First-principles data

YScO3 (space group Ibca) | DFT (r2SCAN) | low-frequency dielectric constant 16.1 [measured: YScO3 (amorphous): static permittivity 17 (film)]
Cs2Cd(SeO3)2 (space group R-3m), 300 K | DFT (r2SCAN) | median free path of the heat carriers 9.3 nm | median group velocity of heat-carrying phonons 1.7 km s⁻¹ | κ-weighted median phonon relaxation time 5.7 ps
In5S5Br (space group Pmn21) | DFT (r2SCAN) | rms displacement u_rms of Br along [100] at T = 298 K 0.119 Å | r.m.s. amplitude of vibration of bromine parallel to the b axis at 298 K 0.122 Å | square root of the c-axis mean-square displacement (MSD) of Br at 298 K 0.140 Å
Tl2PaF7 (space group C2/c) | DFT (r2SCAN) | E above hull 0.0 meV atom⁻¹ | atomization energy per atom 4.96 eV atom⁻¹ | mass density 7.72 g/cm³ | DFT+SOC formation energy -3.257 eV atom⁻¹
pyrite-type PtP2, valence-band holes | r2SCAN+SOC | Seebeck coefficient α for a doping density of 1e+18/cm³ at 600 K 630 μV/K | Seebeck coefficient α for a doping density of 1e+19/cm³ at 600 K 432 μV/K | Seebeck coefficient α for a doping density of 1e+20/cm³ at 600 K 240 μV/K | Seebeck coefficient α for a doping density of 1e+21/cm³ at 600 K 81 μV/K
double perovskite Ba2ScTaO6 (space group Fm-3m) | DFT (r2SCAN) | E above hull 0.0 meV atom⁻¹ | atomization energy per atom 6.81 eV atom⁻¹ | mass density 7.09 g/cm³ | DFT+SOC formation energy -3.500 eV atom⁻¹
BaBeSiO4 (space group Cm) | DFT (r2SCAN) | powder d_eff 1.20 pm/V | maximum SHG coefficient d for parallel pump and harmonic polarizations 2.01 pm/V | Miller's delta 0.198 pm/V
Zr2Pd2InSb (space group I-42d) | HSE06+SOC | 300 K intrinsic carrier concentration 1.9e+14 cm⁻³ | 600 K intrinsic carrier concentration 3.2e+17 cm⁻³ | 900 K intrinsic carrier concentration 5.1e+18 cm⁻³